Calculated properties

1. TiV<sub>2</sub>NbO<sub>8</sub> (Immm, orthorhombic), +2.25% shear, axes [100] and [001]: DFT (PBEsol) mean NN distance 1.944 angstrom, shortest Ti nearest-neighbour distance 1.948 angstrom, longest center-to-vertex distance in the Ti coordination polyhedron 1.968 angstrom
2. W<sub>2</sub>MoReSe<sub>8</sub> (P3m1, trigonal), uniaxially strained by +2% along [1-100], zero transverse strain: PBE+D3(BJ) mean NN distance 2.529 angstrom, shortest Se nearest-neighbour distance 2.514 angstrom, longest center-to-vertex distance in the Se coordination polyhedron 2.549 angstrom
3. MnBiSbTe<sub>4</sub>, nanosheet, strained +2.4% along both in-plane axes: DFT (PBE) mean NN distance 2.997 angstrom, geometric thickness (center to center of the outermost atoms) 10.50 angstrom, shortest Bi nearest-neighbour distance 3.061 angstrom, longest center-to-vertex distance in the Bi coordination polyhedron 3.329 angstrom
4. Ti<sub>3</sub>N<sub>2</sub>O<sub>3</sub> (Cm, monoclinic), +1% (010) biaxial strain, out-of-plane dimension fixed: DFT (r2SCAN) mean NN distance 1.947 angstrom, shortest N nearest-neighbour distance 1.980 angstrom, longest center-to-vertex distance in the N coordination polyhedron 2.152 angstrom
5. Mg<sub>5</sub>CdO<sub>6</sub> (P2/m, monoclinic), with the lattice vectors of Mg<sub>5</sub>ZnO<sub>6</sub>: DFT (PBE) mean NN distance 2.088 angstrom, average Cd-site bond length (6 nearest neighbors) 2.255 angstrom
6. ordered Ge<sub>0.875</sub>Si<sub>0.125</sub> (Amm2, orthorhombic), +2.25% shear, axes [001] and [100]: DFT (PBE) mean NN distance 2.461 angstrom, shortest Si nearest-neighbour distance 2.447 angstrom, longest center-to-vertex distance in the Si coordination polyhedron 2.474 angstrom
7. BaSrZr2O6 (Fm-3m), on the lattice of BaCaZr2O6: DFT (r2SCAN) mean NN distance 2.253 angstrom, average Sr-site bond length (12 nearest neighbors) 2.942 angstrom
8. Rb2Se3 (Cc), on the lattice of K2Se3: DFT (PBEsol) mean NN distance 2.778 angstrom, Rb-site bond distance averaged over the first neighbor shell 3.445 angstrom
9. Li<sub>2</sub>ZrMoO<sub>6</sub> (R3, rhombohedral), +4.5% shear, axes [11-20] and [0001]: DFT (PBE) mean NN distance 1.931 angstrom, shortest Li nearest-neighbour distance 1.994 angstrom, longest center-to-vertex distance in the Li coordination polyhedron 2.232 angstrom
10. RuNi<sub>2</sub>Si<sub>6</sub> (P-3m1, trigonal), with the lattice vectors of RuMo<sub>2</sub>Si<sub>6</sub>: DFT (r2SCAN) mean NN distance 2.407 angstrom, average Ni-site bond length (8 nearest neighbors) 2.546 angstrom
11. GeSi<sub>3</sub>C<sub>3</sub>Sn (P3m1, trigonal), +2% (0001) biaxial strain, out-of-plane dimension fixed: rev-vdW-DF2 mean NN distance 2.014 angstrom, shortest Sn nearest-neighbour distance 2.066 angstrom, longest center-to-vertex distance in the Sn coordination polyhedron 2.283 angstrom
12. ordered W<sub>0.5</sub>Mo<sub>0.5</sub>Se<sub>2</sub>, nanosheet, strained +2% along both in-plane axes: DFT (r2SCAN) mean NN distance 2.545 angstrom, geometric thickness (center to center of the outermost atoms) 3.276 angstrom, shortest Se nearest-neighbour distance 2.542 angstrom, longest center-to-vertex distance in the Se coordination polyhedron 2.556 angstrom
13. Ti<sub>4</sub>W<sub>3</sub>IrSi<sub>8</sub> (Pm, monoclinic), uniaxially strained by +3% along [010], zero transverse strain: DFT (PBEsol) mean NN distance 2.492 angstrom, shortest Ir nearest-neighbour distance 2.491 angstrom, longest center-to-vertex distance in the Ir coordination polyhedron 2.651 angstrom
14. HfTiS4 (P2/m), +0.75% shear strain between [010] and [001]: PBE+D3(BJ) mean NN distance 2.447 angstrom, shortest S nearest-neighbour distance 2.433 angstrom, longest center-to-vertex distance in the S coordination polyhedron 2.518 angstrom
15. PtPd (R-3m, rhombohedral), with the lattice vectors of FePd: DFT (PBE) mean NN distance 2.684 angstrom, average Pt-site bond length (12 nearest neighbors) 2.700 angstrom
16. Ca<sub>2</sub>TiSnO<sub>6</sub> (P4/mmm, tetragonal), with the lattice vectors of Pb<sub>2</sub>TiSnO<sub>6</sub>: DFT (PBE) mean NN distance 2.148 angstrom, average Ca-site bond length (12 nearest neighbors) 2.863 angstrom
17. zirconium(IV) sulfide, nanosheet: DFT (PBEsol) mean NN distance 2.550 angstrom, geometric thickness (center to center of the outermost atoms) 2.899 angstrom, cell length a 3.633 angstrom, average Zr-site bond length (6 nearest neighbors) 2.550 angstrom
18. bismuth triselenide (Pnma, orthorhombic), -4.5% (010) biaxial strain, out-of-plane dimension fixed: PBE+D3(BJ) mean NN distance 2.810 angstrom, shortest Bi nearest-neighbour distance 2.770 angstrom, longest center-to-vertex distance in the Bi coordination polyhedron 3.212 angstrom
19. In3SbAs2 (P3m1): DFT (PBE) mean NN distance 2.700 angstrom, cell length a 4.469 angstrom, cell parameter along the c axis 10.96 angstrom, average In-site bond length (4 nearest neighbors) 2.739 angstrom
20. cadmium(II) fluoride, nanosheet: DFT (r2SCAN) mean NN distance 2.256 angstrom, geometric thickness (center to center of the outermost atoms) 1.970 angstrom, cell length a 3.515 angstrom, average F-site bond length (3 nearest neighbors) 2.256 angstrom
21. NbSSe, nanosheet, -0.75% in-plane uniaxial strain perpendicular to the shortest lattice vector: DFT (PBE) mean NN distance 2.520 angstrom, geometric thickness (center to center of the outermost atoms) 3.237 angstrom, shortest Nb nearest-neighbour distance 2.472 angstrom, longest center-to-vertex distance in the Nb coordination polyhedron 2.624 angstrom, in-plane strain perpendicular to the loading direction 0.281 %
22. hafnium(IV) selenide, nanosheet, strained +0.5% along both in-plane axes: DFT (PBEsol) mean NN distance 2.681 angstrom, geometric thickness (center to center of the outermost atoms) 3.338 angstrom, shortest Se nearest-neighbour distance 2.681 angstrom, longest center-to-vertex distance in the Se coordination polyhedron 2.681 angstrom
23. GeSc<sub>2</sub>Se<sub>2</sub>Te<sub>2</sub>, nanosheet: DFT (PBEsol) mean NN distance 2.714 angstrom, geometric thickness (center to center of the outermost atoms) 10.59 angstrom, cell length a 3.913 angstrom, average Sc-site bond length (6 nearest neighbors) 2.835 angstrom
24. Cu2BiSbS4 (P21/m), +2.4% uniaxial strain along [010], other dimensions held: DFT (PBE) mean NN distance 2.379 angstrom, shortest Bi nearest-neighbour distance 2.592 angstrom, longest center-to-vertex distance in the Bi coordination polyhedron 2.701 angstrom